First-principles data

HSE06 hybrid DFT run on hexagonal lanthanum(III) oxide, Ge_{La}–F_{O} pair, charge +1, spin 1/2, on the O site with 6 La at a mean 2.73 Å, about Cs symmetry, nucleus: La with 7 O at 2.36 to 2.78 Å, 3.92 Å from the atom with the most spin, mean of 2 alike (remark: this charge is never the stable one) finished: Voronoi atomic spin population ρ = 0.005 electrons, d-orbital spin population in the atom's PAW sphere = 0.002 electrons, f-orbital spin population in the atom's PAW sphere = 0.001 electrons
DD-PBE0 on HSE06 geometries run on rutile stannic oxide (space group P42/mnm), Mn_{Sn} defect, charge +1, spin 2, about C2v symmetry, nucleus: Mn with 6 O at 1.85 to 2.05 Å, part of the defect and with the most spin finished: Voronoi atomic spin population ρ = 2.953 electrons
r²SCAN on HSE06 geometries run on 4H-silicon carbide, Mo_{i} defect, 4H polytype, charge +2, spin 1, about Cs symmetry, nucleus: Si with 4 C at 1.86 to 1.88 Å, 3.97 Å from the atom with the most spin (remark: the ground state is unsure) finished: Voronoi atomic spin population ρ = 0.009 electrons
r²SCAN on HSE06 geometries run on cubic diamond (carbon), Sn_{C}–O_{C} pair, charge -1, spin 1/2, about C1 symmetry, nucleus: C with 4 C at 1.52 to 1.55 Å, 2.28 Å from the atom with the most spin finished: Voronoi atomic spin population ρ = 0.046 electrons
HSE06 hybrid DFT run on baddeleyite-type hafnium dioxide, O_{i}–Zr_{Hf} pair, charge -1, spin 1/2, about C1 symmetry, nucleus: Hf with 7 O at 2.05 to 2.24 Å, 3.18 Å from the atom with the most spin (remark: this charge is never the stable one) finished: Voronoi atomic spin population ρ = -0.006 electrons, d-orbital spin population in the atom's PAW sphere = -0.006 electrons
PBEsol on HSE06 geometries run on HZO (space group Pc), W_{Hf}–Al_{Hf} pair, polar orthorhombic phase, Hf and Zr in alternate (001) planes, charge 0, spin 1/2, about C1 symmetry, nucleus: W with 7 O at 1.89 to 2.29 Å, part of the defect and with the most spin finished: Voronoi atomic spin population ρ = 0.678 electrons
r²SCAN on HSE06 geometries run on cubic gallium(III) arsenide, O_{As}–B_{Ga} pair, charge 0, spin 1/2, about C3v symmetry, nucleus: Ga with 4 As at 2.45 to 2.46 Å, 6.51 Å from the atom with the most spin, mean of 3 alike (remark: this charge is never the stable one) finished: Voronoi atomic spin population ρ = 0.002 electrons
PBEsol on HSE06 geometries run on diamond-cubic germanium, V_{Ge}–Sb_{Ge} pair, at the measured lattice, charge 0, spin 1/2, about Cs symmetry, nucleus: Ge with 4 Ge at 2.45 to 2.49 Å, 5.98 Å from the atom with the most spin, mean of 2 alike (remark: another electronic state than HSE06's) finished: Voronoi atomic spin population ρ = 0.008 electrons
HSE06 hybrid DFT run on β-silicon nitride (space group P63/m), Ir_{i} defect, charge +2, spin 1/2, about Ci symmetry, nucleus: Si with 4 N at 1.72 to 1.81 Å, 3.45 Å from the atom with the most spin, mean of 2 alike finished: Voronoi atomic spin population ρ = 0.000 electrons
PBEsol on HSE06 geometries run on rock-salt magnesia, Ag_{Mg} defect, charge +1, spin 1, about Oh symmetry, nucleus: Ag with 6 O at 2.15 Å, part of the defect and with the most spin finished: Voronoi atomic spin population ρ = 0.721 electrons
HSE06 hybrid DFT run on alpha-aluminium oxide (space group R-3c), Zr_{Al}–La_{Al} pair, charge 0, spin 1/2, about C3 symmetry, nucleus: Zr with 6 O at 2.08 to 2.13 Å, part of the defect and with the most spin finished: Voronoi atomic spin population ρ = 0.616 electrons, l = 0 projected spin population in the atom's PAW sphere = 0.055 electrons, integrated p spin density inside the atomic PAW sphere = -0.003 electrons, d-orbital spin population in the atom's PAW sphere = 0.476 electrons, f-orbital spin population in the atom's PAW sphere = 0.001 electrons
r²SCAN on HSE06 geometries run on diamond cubic silicon (space group Fd-3m), Se_{Si}–Au_{Si} pair, charge 0, spin 1/2, about Cs symmetry, nucleus: Si with 4 Si at 2.35 to 2.36 Å, 5.82 Å from the atom with the most spin, mean of 2 alike (remark: sensitive to the k-mesh) finished: Voronoi atomic spin population ρ = 0.015 electrons